Simulation summary

With r2SCAN meta-GGA, we obtain for NiIr7 (Fm-3m, #225) a largest local moment of 1.15 μ_B, a net magnetization of 0.27 T, an abs(P(E_F)) of 12 % and an energy by which FM order is favored over the best competing order of 200 meV per magnetic atom. With r2SCAN meta-GGA, we obtain for Bi8NiSi7O28 (P1, #1) a largest local moment of 1.92 μ_B, a net magnetization of 0.00 T and an energy by which FM order is favored over the best competing order of -5 meV per magnetic atom. Calculations on LuTiO3 (Pnma, #62) with r2SCAN+U yield a largest local moment of 0.68 μ_B, a net magnetization of 0.21 T and an energy by which FM order is favored over the best competing order of 4 meV per magnetic atom. Calculations on CuFeO(PO4) (Pnma, #62) with r2SCAN+U yield a largest local moment of 3.94 μ_B, a net magnetization of 0.00 T and an energy by which FM order is favored over the best competing order of -59 meV per magnetic atom. Calculations on Zr4Cu2N (Fd-3m) with r2SCAN meta-GGA yield a largest local moment of 0.11 μ_B, a net magnetization of 0.11 T, an abs(P(E_F)) of 20 % and an energy by which FM order is favored over the best competing order of 4 meV per magnetic atom. With r2SCAN+U, we obtain for Fe7Al(PO4)8 (P1, #1) (remark: the magnetic order is undecided) a largest local moment of 3.86 μ_B, a net magnetization of 0.08 T and an energy by which FM order is favored over the best competing order of -14 meV per magnetic atom. Calculations on Cs4VCl6 (R-3c, #167) with r2SCAN+rVV10 (remark: the magnetic order is undecided) yield a largest local moment of 2.50 μ_B, a net magnetization of 0.00 T and an energy by which FM order is favored over the best competing order of 0.0 meV per magnetic atom. Calculations on GdPdPb (P-62m, #189) with r2SCAN meta-GGA (remark: the magnetic order is undecided) yield a largest local moment of 7.11 μ_B, a net magnetization of 0.00 T, an abs(P(E_F)) of 0.00 % and an energy by which FM order is favored over the best competing order of -2 meV per magnetic atom.